r2SCAN+rVV10 predicts that the band of the Si-O stretch of OH bonded to Si (mixed with the torsion of OH bonded to Si; motion of the slab's own bonds; 2 modes per cell) at the reacting site after the step O-H* + Hf(NEtMe)4 → O-Hf(NEtMe)3* + HNEtMe on hydroxylated α-cristobalite SiO2(101) (single silanols, 4.9 OH/nm²) (1.6 nm² surface cell) (remark: not checked against measurements; the product may have lower forms) has an I_IR per cell (E ⊥ surface) of 61 km/mol.

DFT (PBEsol) gives the band of the rock of CH3 bonded to C (mixed with the rock of CH2 bonded to two C; rock of CH2 bonded to C and Si; the lower in wavenumber of 2 such; one mode per cell) at the reacting site after the step Si-H* + Si(nPr)(OMe)3 → Si-Si(nPr)(OMe)2* + MeOH on dimerized Si(100) slab (2×1 reconstruction, one terminal H per dimer atom) (1.2 nm² surface cell) (remark: not checked against measurements; the product may have lower forms; rough, from few k-points) an I_IR per cell (in-plane, x + y) of 16 km/mol.

DFT (PBEsol) gives the band of the Al-O stretch of OH bonded to two Al (mixed with the bend of OH bonded to two Al; motion of the slab's own bonds; 5 modes per cell) at the reacting site before the step O-H* + O-HfCl3* → (O)2HfCl2* + HCl (earlier: HfCl4 binds at O-H and loses Cl as HCl) on hydroxylated α-Al2O3(0001), with 15.3 bridging OH per nm² (1.4 nm² cell) (remark: not checked against measurements; less sure, as it couples to atoms that were held; rough, from few k-points) an I_IR per cell (in-plane, x + y) of 930 km/mol.

DFT (PBEsol) predicts that the band of the N-H stretch of NH bonded to two Si (one mode per cell) at the reacting site before the step N-HfCl3* + NH3 → N-HfCl2(NH2)* + HCl (earlier: HfCl4 binds at N-H and loses Cl as HCl) on (0001) surface of β-Si3N4 bearing 6.0 NH2 and 6.0 NH per square nanometer (1.5 nm² surface cell) (remark: not checked against measurements) has an I_IR per cell (E ⊥ surface) of 15 km/mol.

r2SCAN+rVV10 predicts that the band of the skeletal bend at N bonded to two C and two Ru (mixed with the rock of CH3 bonded to N; symmetric Ru-N stretch of N bonded to two C and two Ru; the highest in wavenumber of 3 such; one mode per cell) at the reacting site before the step NMe2* + H* → HNMe2 (earlier: HNMe2 dissociates at a bond to H) on uncovered (0001) face of ruthenium (1.0 nm² surface cell) (remark: not checked against measurements) has an I_IR per cell (E ⊥ surface) of 0.3 km/mol.

rev-vdW-DF2 gives the band of the O-H stretch of weakly hydrogen-bonded OH bonded to Ga (2 modes per cell) on hydroxylated β-Ga2O3(010) (5.8 terminal OH/nm², 5.8 bridging OH/nm²) (1.4 nm² surface cell) (remark: not checked against measurements) an I_IR per cell (E ⊥ surface) of 10 km/mol.

r2SCAN+rVV10 gives the band of the C-H stretch of CH3 bonded to Al and Si (one mode per cell) at the reacting site after the step SiMe3(NMe2) → SiMe3* + NMe2* on bare AlN(10-10) (0.9 nm² cell) (remark: not checked against measurements; the product may have lower forms) an I_IR per cell (E ⊥ surface) of 0.2 km/mol.

rev-vdW-DF2 gives the band of the Ge-H stretch of GeH bonded to three Si (mixed with the Ge-H stretch of GeH bonded to Ge and two Si; one mode per cell) on hydrogen-covered (100) face of Si0.5Ge0.5 (2×1 phase, one H bound to each dimer atom) (1.2 nm² surface cell) (remark: not checked against measurements; one random arrangement of the alloy) an I_IR per cell (E ⊥ surface) of 53 km/mol.

DFT (PBEsol) predicts that the band of the antisymmetric C-H stretch of CH3 bonded to Si (6 modes per cell) at the reacting site after the step C-H* + SiMe3(NMe2) → C-SiMe3* + HNMe2 on H/diamond(111) (one H on each outermost C) (0.9 nm² surface cell) (remark: not checked against measurements; the product may have lower forms; rough, from few k-points) has an I_IR per cell (in-plane, x + y) of 56 km/mol.

DFT (PBEsol) gives the band of the O-H stretch of OH bonded to Hf (one mode per cell) at the reacting site before the step OH* + aniline → NHPh* + H2O on OH-covered monoclinic HfO2(-111) (2.3 terminal OH nm⁻², 2.3 bridging OH nm⁻²) (1.3 nm² surface cell) (remark: not checked against measurements) an I_IR per cell (E ⊥ surface) of 10 km/mol.

rev-vdW-DF2 predicts that the band of the antisymmetric Ge-H stretch of GeH3 bonded to Ge (2 modes per cell) at the reacting site after the step GeH4(g) → GeH3* + H* (at two bonded surface atoms (bare Ge and bare Ge)) on otherwise H-terminated Ge(110) (1.4 nm² surface cell) (remark: not checked against measurements; the product may have lower forms) has an I_IR per cell (E ⊥ surface) of 0.8 km/mol.